## CH$_{3}$ on Ru(0001) with preadsorbed ethylbenzene (1.3 molecules/nm²), 1.59 nm² cell, PhEt: ethylbenzene
rev-vdW-DF2 results
Bader net charge Q$_{ads}$: -0.33 e
ΔΦ$_{ads}$: -0.14 eV
highest harmonic vibrational frequency of the adsorbate: 2779 cm-1